First-principles data

A C atom (in C9H24N3Zr; bonded to 3 H and N; C-N 1.44 Å; one of 2 alike) of reacted Zr(NEtMe)4 (split into C9H24N3Zr (on O and Si) and C3H8N (on Si)) on dehydrated a-SiO<sub>2</sub> surface carrying free OH groups (1.4 per nm²) alongside strained, exposed Si atoms (coverage = 0.69/nm2) was studied in r2SCAN ΔSCF on r2SCAN+rVV10 geometries (remark: not checked against measurements; one small patch, and a learned potential made the glass; the surface is metastable, as it has a lower form; other products may be lower), where its C 1s core-level shift (CLS) referenced to C bonded to 3 H and N in a free Zr(NMeEt)4 molecule equals 0.16 eV, its initial-state part of the C 1s shift (relative to C bonded to 3 H and N in gaseous Zr(NEtMe)4) equals 0.65 eV and its final-state (screening) part of the C 1s shift (relative to C bonded to 3 H and N in gaseous Zr(NEtMe)4) equals -0.49 eV. Within r2SCAN+rVV10, HI on an otherwise clean W(110) surface (molecular adsorption, coverage 0.88 nm⁻²) (remark: at best metastable, as a reacted form is lower in r2SCAN+rVV10) is found to have a q<sub>ads</sub> (Bader, net) of -0.07 e and a change in surface work function due to the adsorbate of -0.59 eV. Within PBEsol + Landauer transport, nickel substituted for silicon at the (011) twin boundary in MnP-structured NiSi (solute coverage 3.01 atoms/nm²) (remark: the same calculation in r2SCAN missed its lab check on pure metals' clean boundaries; the solute hardly binds there; the solute's site lies off the boundary plane; the solute changed the boundary's structure; may not be converged) is found to have a change in specific resistance relative to the clean grain boundary of 0.77 fΩ m², an areal resistance of 2.55 fΩ m², an average electron reflection coefficient of 59.2 % and a ballistic Landauer conductance per unit area of 0.2325 ×10¹⁵ S/m². A H–Ag defect pair (H<sub>i</sub>–Ag<sub>Si</sub>) in diamond cubic Si (Fd-3m) (N↑ − N↓ equivalent to 1 μB at q = -1 and 0 μB at q = -2) was studied in DD-r2SCAN (remark: this level is far from its measurements; such values missed their lab check), where its lattice relaxation energy in charge state -1, starting from the relaxed structure of charge state -2 equals 0.11 eV, its S (q = -1, from the q = -2 geometry) equals 5.7, its effective phonon energy at charge -1, -1/-2 configuration coordinate equals 19 meV, its lattice relaxation energy in charge state -2, starting from the relaxed structure of charge state -1 equals 0.11 eV, its S (q = -2, from the q = -1 geometry) equals 5.5 and its effective phonon energy at charge -2, -1/-2 configuration coordinate equals 19 meV.